amorphous InGaZnO4 cooled from the melt at 270 K/ps, In atom (bonded to 6 O; 3.01 Å from the defect) at interstitial H (charge +1; as a hydroxyl; nearest metals Zn at 2.3 Å, Zn at 2.5 Å, Ga at 2.7 Å, Ga at 3.0 Å and In at 3.0 Å); HSE06 on r²SCAN geometries (remark: such values missed their lab check, which had only other elements; a learned potential made the glass); ¹¹⁵In quadrupolar coupling constant C_Q -206 MHz
RhCp/Rh(100), 1.16 nm² cell; r²SCAN+rVV10//rev-vdW-DF2 (remark: not checked against measurements; at best metastable in rev-vdW-DF2); E_form per adsorbate (mean, 5.2 nm⁻², reference states Rh(s), CH4(g), H2(g)) 5.73 eV
AbbA/CaaC/AccA/CbbC-stacked 4-layer GaSe, sites lettered from the bottom, anions in capitals; DFT-LDA (remark: not checked against measurements); VBM energy with the top-side vacuum level set to zero -5.359 eV; conduction band minimum relative to the top vacuum level -4.147 eV
Cl elimination from Mo((CH3)3CN)2Cl2* to Mo((CH3)3CN)2Cl* + Cl* on the Al-covered (14.3 per nm²) (110) face of molybdenum, 1.75 nm² cell; rev-vdW-DF2 (remark: this method missed its lab check on clean surfaces' barriers; the clean surface's value is doubtful); ΔEa,app (covered − clean), with gas-phase reference states 2.91 eV
tantalum carbide (space group Fm-3m), migration of the niobium interstitial; r²SCAN; Bader atomic charge of niobium in the transition-state configuration 1.07 e; Nb magnetic moment at the saddle point 0 μ_B; transition-state relaxation volume 28.5 Å3; shortest Nb–C separation in the transition-state geometry 1.99 Å; shortest Nb–Ta separation in the transition-state geometry 2.34 Å
α-cristobalite SiO2(101) with 4.9 Q3 silanols (single Si-OH) per nm², reaction O-Hf(C5H5)(NMe2)2* + N2H4 → O-Hf(C5H5)(NMe2)(NHNH2)* + HNMe2 (co-reactant's ligand exchange; following O-H* + HfCp(NMe2)3 → O-Hf(C5H5)(NMe2)2* + HNMe2; the grafted Hf is bonded to one O of the surface), 1.63 nm² cell; ωB97M-V//r²SCAN+rVV10 (remark: not checked against measurements); E_ads before reaction (negative = bound) -0.82 eV; energy of the separated products relative to the separated reactants -0.41 eV; reaction energy ΔE, separated reactants → adsorbed products (before desorption) -0.61 eV; product desorption energy 0.20 eV
gaseous C2F5CH=CH2, name: 3,3,4,4,4-pentafluoro-1-butene; binary-encounter-Bethe (BEB) theory on G0W0 levels//ωB97X-D3(BJ) (remark: not checked against measurements); Maxwellian electron-impact ionization rate coefficient at Te = 2 eV 7.3e-17 m³/s; Maxwellian electron-impact ionization rate coefficient at Te = 3 eV 8.8e-16 m³/s; Maxwellian electron-impact ionization rate coefficient at Te = 5 eV 8.2e-15 m³/s; Maxwellian electron-impact ionization rate coefficient at Te = 10 eV 6e-14 m³/s
gaseous SnClI3, name: chlorotriiodotin; binary-encounter-Bethe (BEB) theory on G0W0 levels//ωB97X-D3(BJ) (remark: not checked against measurements); total electron-impact ionization cross section at 12 eV 1.92 Å²; total electron-impact ionization cross section at 15 eV 6.36 Å²; total electron-impact ionization cross section at 20 eV 12.4 Å²; total electron-impact ionization cross section at 30 eV 19.4 Å²; total electron-impact ionization cross section at 50 eV 23.1 Å²; total electron-impact ionization cross section at 70 eV 22.8 Å²
amorphous phase of In-Ga-Zn-O with 2:3:1 cation stoichiometry, O atom (bonded to 2 In and 1 Ga at 1.84 to 2.10 Å), defect-free, quenched sample 6; r²SCAN with semicore states (remark: such values missed their lab check; a learned potential made the glass); ¹⁷O C_Q 5.18 MHz
a-In-Ga-O (cation ratio In:Ga = 2:1), In atom (bonded to 6 O; 3.30 Å from the defect) at interstitial H (charge -1; as a hydroxyl; nearest metals Ga at 2.5 Å, In at 2.5 Å, In at 2.9 Å, In at 2.9 Å and Ga at 2.9 Å); r²SCAN (remark: not checked against measurements; a learned potential made the glass; metals trap two of the electrons, and in HSE06 such forms are almost never as stable as charge +1; includes a lasting rearrangement of the glass; without the cell's charged background, about 0.2 eV higher per unit of positive charge; with the core hole its sign may differ); ΔEB(In 1s, initial state) with respect to the pristine-film In average 0.45 eV; In 1s binding energy shift in the initial-state approximation, relative to the same atom without the defect 0.23 eV
conversion of In(OH)2(OInCl2(H2O))(H2O) into InCl2(OOH)(H2O) and In(OH)3(H2O) by reaction with H2O2 in water, undissociated molecules at 1 mol/L in pure water, no explicit solvent; DLPNO-CCSD(T)/CBS//B3LYP-D4 plus ωB97M-V/SMD solvation (remark: checked against only a few measurements); free energy of reaction ΔGr (T = 25 °C) 48.7 kJ/mol
wurtzite AlN (space group P63mc), Be on Al's site next to Li on Al's site, charge -1, spin 1, about C1 symmetry, nucleus: Al with 4 N at 1.87 to 1.91 Å, 4.58 Å from the atom with the most spin; r²SCAN on HSE06 geometries; ²⁷Al quadrupolar coupling constant 5.12 MHz; spin-up minus spin-down electron count in the atom's Voronoi cell -0.005 electrons
aminated monoclinic HfO2(001), with 3.8 bridging NH2 and 3.8 bridging OH per nm², surface Hf atom (bonded to 5 O and N, and to O of the adsorbate; 1.2 Å below the adsorbate-free surface's top heavy atom) beside adsorbed atomic O, coverage 0.95 per nm²; HSE06 ΔSCF on r²SCAN+rVV10 geometries (remark: its lab check passed, but had no case like this; the surface is metastable, as it has a lower form; at best metastable, as a reacted form is lower; a bond of the surface opens; less sure for a transition metal in a compound); Hf 4f7/2 core-level shift with respect to the substrate line -0.35 eV
adsorbate-free (111) surface of CoSi2 with Si/Co/Si as its top three atomic layers, Al atom (bonded to C and 2 Cl, and to Co of the surface) of intact adsorbed AlMeCl2, coverage 0.91 per nm²; PBEsol ΔSCF on r²SCAN+rVV10 geometries (remark: not checked against measurements; at best metastable, as a reacted form is lower); core-level Al 2p3/2 binding-energy shift (relative to Al bonded to C and 2 Cl in gaseous AlMeCl2, after adding the adsorbate-free surface's work function) -2.76 eV
Ga vacancy with added 2 H near the interface of Al2O3 on GaN(0001), 0.8 Å into the GaN from interface 1, the Ga face, (0001), of GaN against Al2O3; r²SCAN (remark: one site in one model; a metastable level in HSE06; includes a wider rearrangement of the stack; the same calculation in HSE06 missed its lab check); ε(+3/+2) − E_VBM, GaN 0.62 eV
the gas-phase reaction Fe(triaz)3 → Fe(triaz)2 + triaz, triaz: 1,3-diisopropyltriazenido; a collision-limit estimate on ωB97M(2)//PBE0-D3(BJ) (remark: not checked against measurements; the functionals disagree widely; far from the other functionals; a ground state's spin is unsure); log10 k∞ (s⁻¹), upper bound, 300 °C 0.5
outward diffusion of N at the ferromagnetic Ni(111) surface, 2.1 N atoms/nm², from its most stable site 2.15 to 4.3 Å deep to that up to 2.15 Å deep; rev-vdW-DF2 + harmonic transition-state theory (remark: this method missed its lab check); log₁₀ k (T = 200 °C, k in s⁻¹) -4.5; log₁₀ k (T = 300 °C, k in s⁻¹) -1.5; log₁₀ k (T = 400 °C, k in s⁻¹) 0.7
Ni(dmap)2 adsorbed on Al/Ni-terminated NiAl(110) precovered with 4.9 C2H5 per nm², 1.64 nm² cell, dmap: 1-dimethylamino-2-propoxide; RPBE//rev-vdW-DF2 (remark: the same calculation in rev-vdW-DF2 missed its lab check on clean surfaces); chemisorption or physisorption energy (negative if bound) 0.31 eV
β-silicon nitride (space group P6_3/m), silicon-on-nitrogen antisite defect complexed with an interstitial hydrogen atom (Si(N)–H(i)), on the N site with 3 Si neighbours at a mean 1.74 Å, net spin 0 μB at charge 0 and 1 μB at charge -1; DD-r²SCAN + one-dimensional multiphonon theory with HSE06 coupling (remark: one charge is never the lowest (negative U); one vibration describes it poorly; other routes probably dominate; such values missed their lab check badly, and real capture can be far faster); direct non-radiative multiphonon capture cross-section for electrons at 300 K, defect initially in charge state 0 6.9e-17 cm²
SiMe3(NMe2) adsorbed on GaAs(110), with one OH on each top Ga and one H on each top As, coverage 0.74 per nm², reacted: SiC5H16N (with H from the surface, unbound); HSE06-D3//r²SCAN+rVV10 (remark: not checked against measurements; the surface is metastable, as it has a lower form; other products may be lower); reactive adsorption energy relative to the gas-phase molecule (negative = exothermic) -1.52 eV
SiH2I2(ads) → SiH2I(ads) + I(ads) on TaSi2(10-12) (Si termination, Br precoverage 7.9 nm⁻²), 1.53 nm² cell; rev-vdW-DF2 (remark: this method missed its lab check on clean surfaces' barriers; the layer has a lower arrangement that the search missed; the surface itself rearranges; the layer rearranges into a higher form than its reference, and a lower one may exist; may include a further rebuilding of the surface; only an estimate, as no saddle converged; it binds differently on the clean surface); ΔEa,app (covered − clean), with gas-phase reference states 3.09 eV
gaseous AlMe2(tBu), name: (tert-butyl)dimethylaluminium; G0W0@ωB97X-D3(BJ)//ωB97X-D3(BJ) (remark: not checked against measurements); BE of occupied level 2 (levels counted from the highest, degeneracies grouped) 10.1 eV; BE of occupied level 3 (levels counted from the highest, degeneracies grouped) 11.6 eV; BE of occupied level 4 (levels counted from the highest, degeneracies grouped) 12.5 eV; BE of occupied level 5 (levels counted from the highest, degeneracies grouped) 13.0 eV; BE of occupied level 6 (levels counted from the highest, degeneracies grouped) 13.5 eV; BE of occupied level 7 (levels counted from the highest, degeneracies grouped) 13.8 eV
interstitial-type O defect near the boundary of non-crystalline HfO2 on non-crystalline InGa3Zn2O8, 1.1 Å into the amorphous InGa3Zn2O8 from interface 1, bonded to 1 Hf + 1 O at charge +2, bonded to 1 Ga + 1 Hf + 1 In at charge -2; r²SCAN (remark: one site in one model; includes a wider rearrangement of the stack; not converged with the cell's size; the same calculation in HSE06 missed its lab check); effective Hubbard correlation energy U of the defect at charge 0 0.54 eV; effective Hubbard correlation energy U of the defect at charge -1 -0.76 eV
hafnon (hafnium silicate), iron atom occupying a hafnium lattice site (FeHf), charge +1, spin 7/2, about C1 symmetry, nucleus: O with 1 Si at 1.61 Å and 1 Hf at 2.20 Å, 2.43 Å from the atom with the most spin; r²SCAN on HSE06 geometries; ¹⁷O nuclear quadrupole coupling e²Qq/h 4.55 MHz; spin-up minus spin-down electron count in the atom's Voronoi cell 0.388 electrons
strontium oxide (space group Fm-3m), decohesion between adjacent (111) planes, with a stepped cut in a cell of 7.30 × 7.30 Å at 60°; r²SCAN+rVV10 on r²SCAN geometries (remark: not checked against measurements; may depend on the slab's thickness); work of cleavage into two relaxed surfaces with the energetically most favourable structure found at the r2SCAN level 2.97 J m-2
gaseous Sb(SiMe3)Cl2, name: dichloro(trimethylsilyl)antimony; ωB97M-V without VV10//ωB97X-D3(BJ) (remark: not checked against measurements); static isotropic electronic polarizability α_iso 20.2 Å3
wurtzite AlN with Be on 8.33% of the cation sites and Ge on 8.33% of the cation sites, stress-free, one quasi-random Al40Be4Ge4N48 cell, uniform polarization reversal through the layered hexagonal structure; r²SCAN+rVV10 (remark: this method missed its lab check; real films switch at far lower fields); forward-switching intrinsic Ec, from the steepest gradient of the energy–polarization path 30.3 MV/cm; homogeneous-switching coercive field from the path's steepest slope, backward 31.0 MV/cm
amorphous Cu50Zr50 with one Zr atom replaced by Na, mean over sites; PBEsol on r²SCAN geometries (remark: not checked against measurements; a learned potential made the glass; only 1 site gave a value); site-substitution energy against elemental bulk Na and Zr 1.72 eV
homogeneous gas-phase protolytic reaction between Si(CH3)4 and PH3 producing CH3Si(CH3)2PH2 and CH4; ωB97X-D3(BJ); activation entropy at 298 K and 1 bar relative to the separated reactants on the singlet surface -138.1 J/(mol K); change in zero-point energy on going from the free reactants to the singlet transition state 2.1 kJ/mol
m-zirconia, aluminum atom occupying a zirconium lattice site complexed with a lanthanum atom occupying a zirconium lattice site (AlZr–LaZr), charge -1, spin 1/2, about C1 symmetry, nucleus: La with 7 O at 2.24 to 2.52 Å, part of the defect, 2.5 Å from the atom with the most spin; HSE (remark: this charge is never the stable one); spin-up minus spin-down electron count in the atom's Voronoi cell 0.013 electrons; s-projected spin magnetization within the atom's PAW sphere 0.002 electrons; PAW-sphere p spin population of the atom 0.007 electrons; atomic d spin population ρd (PAW sphere) 0.002 electrons; f-orbital spin population in the atom's PAW sphere 0.002 electrons
a-In-Zn-O (cation ratio In:Zn = 2:1), Zn atom (bonded to 4 O; 3.89 Å from the defect) at an O vacancy holding one H (charge -1; as H on metal; the missing O was bonded to 3 In; nearest metals In at 1.9 Å, In at 2.0 Å, In at 2.7 Å, Zn at 3.0 Å and Zn at 3.1 Å); r²SCAN (remark: such values missed their lab check; a learned potential made the glass; it may ionize in a larger cell; metals trap two of the electrons, and in HSE06 such forms are almost never as stable as charge +1); ⁶⁷Zn quadrupolar coupling constant C_Q -29.8 MHz; asymmetry parameter of the nuclear quadrupole interaction 0.29
pristine Pd(111), O atom (in CO; bonded to C) of the adsorbed product of the step CoCp(CO)2 → Co(C5H5)(CO)* + CO*, coverage 0.95 per nm²; r²SCAN ΔSCF on r²SCAN+rVV10 geometries (remark: not checked against measurements; may be in another magnetic state; the product may have lower forms); ΔEB(O 1s) + Φ(adsorbate-free surface), relative to gaseous (C5H5)Co(CO)2, O bonded to C -2.99 eV; initial-state part of the O 1s shift (relative to O bonded to C in gaseous CoCp(CO)2, after adding the adsorbate-free surface's work function) 0.03 eV; final-state (screening) part of the O 1s shift (relative to O bonded to C in gaseous CoCp(CO)2, after adding the adsorbate-free surface's work function) -3.02 eV